Computed values

r²SCAN+rVV10//rev-vdW-DF2 gives NH₂N* → NHN* + H* on N/Ti-terminated TiN(100) (remark: not checked against measurements) a reaction energy (each species adsorbed separately) of 0.22 eV. CCSD(T)-corrected RPA+rSE//r²SCAN+rVV10 gives NH₃ on clean Si(100)-p(2×2) with buckled dimers (molecular adsorption, coverage 0.85 nm⁻²) (remark: this method missed its lab check) an adsorption energy (negative if bound) of -1.63 eV. RPBE gives the Σ75 (7-51)[11-2] symmetric tilt grain boundary in CsCl-type RuAl (remark: not checked against measurements; may depend on the cell's size) a grain boundary energy of 1.537 J/m². r²SCAN gives HfO₂ (Pca2₁) ((001) film with εxx = εyy = -2% in the film plane, monodomain, index 1 for the long axis, index 3 for the polarization direction relative to fluorite) (remark: not checked against measurements) a piezoelectric constant d33,f of a clamped film (along its normal) of -1.47 pm/V. PBEsol on rescaled r²SCAN geometries gives a free-standing 1.26 nm diameter [100] nanowire of MoSi2 (I4/mmm) (30 atoms per repeat, as Mo10Si20) a density of states at the Fermi level of 0.380 states/(eV atom). r²SCAN+rVV10 gives a Si atom (in Cl3Si; bonded to 3 Cl, and to O of the surface) of reacted SiHCl3 (split into Cl3Si (on O) and H (on Si)) on dehydrated amorphous SiO₂ with strained, exposed Si sites and 1.4 free OH/nm² (0.69 nm⁻² coverage) (remark: one small patch, and a learned potential made the glass; the surface is metastable, as it has a lower form; other products may be lower) a shortest bond length Si-Cl of 2.02 Å, a longest bond length Si-Cl of 2.04 Å, a bond length Si-O (to the surface) of 1.60 Å and a height above the adsorbate-free surface's top heavy atom of 1.6 Å. scalar-relativistic PBE0 predicts that a two-atom system of uncharged Mo and Ta in free space (lowest-lying state found, central collision (b = 0), energy in the centre-of-mass frame) (remark: not checked against measurements) has a distance of closest approach (at 300 eV) of 0.932 Å, a distance of closest approach (at 1000 eV) of 0.705 Å and a distance of closest approach (at 3000 eV) of 0.521 Å. ωB97M-V without VV10//ωB97X-D3(BJ) gives gaseous MoCl4(NH2) (name: amidotetrachloromolybdenum) (remark: not checked against measurements) a mean static electronic polarizability of 17.8 Å³. B2GP-PLYP-D3(BJ)//ωB97X-D3(BJ) gives the appearance of Cl⁺ from gaseous ZrCl₃(O₂CH) under electron impact (co-products: ZrCl₂(O₂CH) + 2 e⁻) (remark: not checked against measurements) a thermochemical threshold energy at 0 K of 17.64 eV. HSE06 on r²SCAN geometries gives an O atom (bonded to 1 In, 1 Ga and 2 Zn; 3.42 Å from the defect) at an O vacancy holding one H (charge -1; as H on metal; the missing O was bonded to 2 Ga and 1 Zn; nearest metals Ga at 1.8 Å, Zn at 2.0 Å, Ga at 2.4 Å, Zn at 2.5 Å and Zn at 3.1 Å) in a-InGaZnO (In:Ga:Zn = 1:3:6) (remark: such values missed their lab check; a learned potential made the glass; it may ionize in a larger cell; metals trap two of the electrons, and in HSE06 such forms are almost never as stable as charge +1) a quadrupole coupling C_Q of ¹⁷O of -2.60 MHz. r²SCAN+rVV10 predicts that a 2-atom Ag cluster on Ru(0001), with a full layer of H in fcc hollows (energetically best arrangement flat on the substrate) has a shortest Ag-Ag distance within the cluster of 2.70 Å, a shortest distance to a surface H atom of 2.10 Å, a net Bader charge on the cluster of 0.40 e, a net Hirshfeld spin moment on the cluster of 0.0 μB and an adhesion energy against the free cluster frozen in this shape (positive if bound) of 2.52 eV. rev-vdW-DF2 predicts that the reaction cyclo[C(CH3)CH2CH2CHCH]* → MeCpH* + H* on Ir(111) (MeCpH: 1-methylcyclopentadiene) has a C-H distance in the transition state (breaking bond) of 1.46 Å, a magnitude of the transition state's imaginary frequency (rigid slab) of 696 cm-1, a net Bader charge on the adsorbate in the transition state of 0.00 e and a zero-point correction to the forward barrier of -0.12 eV.